Simulation summary

## sodium iron indium fluoride (NaFeIn$_2$F$_6$) (Fm$\bar{3}$m)
HSE06 hybrid DFT results
highest Fe on-site moment magnitude within atom-centered spheres: 4.12 μ_B

## potassium magnesium manganese chloride (KMgMnCl$_5$) (C2/c)
HSE06 hybrid DFT results
highest Mn on-site moment magnitude within atom-centered spheres: 4.34 μ_B

## cesium thallium niobium bromide (CsTlNbBr$_6$) (C2/c)
HSE06 hybrid DFT results
highest Nb on-site moment magnitude within atom-centered spheres: 0.70 μ_B

## sodium strontium uranium bromide (Na$_2$SrUBr$_8$) (P2/m)
HSE06 hybrid DFT results
highest U on-site moment magnitude within atom-centered spheres: 1.94 μ_B

## rubidium uranium chloride (RbUCl$_4$) (C2/c)
HSE06 hybrid DFT results
highest U on-site moment magnitude within atom-centered spheres: 2.59 μ_B

## lithium radium iron fluoride (LiRaFeF$_6$) (P312)
HSE06 hybrid DFT results
highest Fe on-site moment magnitude within atom-centered spheres: 4.12 μ_B

## MnTi$_2$SbO$_8$ (Cmmm)
HSE06 hybrid DFT results
highest Mn on-site moment magnitude within atom-centered spheres: 3.36 μ_B

## lithium manganese iron oxide (Li$_4$MnFe$_3$O$_8$) (C2/m)
HSE06 hybrid DFT results
highest Fe on-site moment magnitude within atom-centered spheres: 4.03 μ_B
highest Mn on-site moment magnitude within atom-centered spheres: 3.35 μ_B
highest O on-site moment magnitude within atom-centered spheres: 0.32 μ_B